Within DFT (r2SCAN), CoRuP4 (space group P2/m) is found to have an Im ε<sub>inter</sub> at ħω = 0.5 eV of 0.74, an Im ε<sub>inter</sub> at ħω = 0.75 eV of 2.1, an Im ε<sub>inter</sub> at ħω = 1 eV of 5.0, an Im ε<sub>inter</sub> at ħω = 1.25 eV of 3.9, an Im ε<sub>inter</sub> at ħω = 1.5 eV of 4.5 and an Im ε<sub>inter</sub> at ħω = 2 eV of 9.6.
Within DFT (r2SCAN), YCuAu4Ga2 (space group R-3m) is found to have a mean Bader charge on yttrium atoms of 1.86 e, a mean Bader charge on copper atoms of 0.35 e, a mean Bader charge on gold atoms of -0.83 e and a mean Bader charge on gallium atoms of 0.55 e.
Mg5In6Sn (space group Immm) was studied in DFT (r2SCAN), where its formation energy from the elements equals -0.1 eV atom⁻¹.
F<sub>6</sub>O<sub>4</sub>SrZr<sub>3</sub> (space group Fm-3m, no. 225) was studied in DFT (r2SCAN), where its average Bader volume of Sr equals 16.6 Å3, its average Bader volume of Zr equals 9.4 Å3, its average Bader volume of O equals 11.6 Å3 and its average Bader volume of F equals 11.9 Å3.
Ba2TiSeS3 (space group Immm) was studied in r2SCAN+rVV10, where its number of electrons in occupied 5p states per Ba atom equals 6.0, its centre of gravity of the occupied Ba 5p states with respect to the Fermi energy equals -12.49 eV, its number of electrons in occupied 3d states per Ti atom equals 2.7, its number of electrons in occupied 4p states per Se atom equals 4.9, its centre of gravity of the occupied Se 4p states with respect to the Fermi energy equals -2.63 eV and its number of electrons in occupied 3p states per S atom equals 5.1.
Al<sub>4</sub>O<sub>10</sub>Sr<sub>3</sub>Zn (space group Pca2<sub>1</sub>, no. 29) was studied in r2SCAN shifted to the HSE06 gap, where its refractive index n<sub>a</sub> at 589 nm equals 1.70, its refractive index n along [010] at λ = 589 nm equals 1.69 and its refractive index along the c axis at 589 nm equals 1.68.
F<sub>3</sub>Xe (space group P2<sub>1</sub>/c, no. 14) was studied in r2SCAN+rVV10, where its electron effective mass m* equals 2.40 m_0.
BiC<sub>2</sub>CuSc<sub>4</sub> (space group P-6m2, no. 187) was studied in DFT (r2SCAN), where its Im ε<sub>inter</sub> at ħω = 0.5 eV equals 36, its Im ε<sub>inter</sub> at ħω = 0.75 eV equals 25, its Im ε<sub>inter</sub> at ħω = 1 eV equals 18, its Im ε<sub>inter</sub> at ħω = 1.25 eV equals 18, its Im ε<sub>inter</sub> at ħω = 1.5 eV equals 9.7 and its Im ε<sub>inter</sub> at ħω = 2 eV equals 15.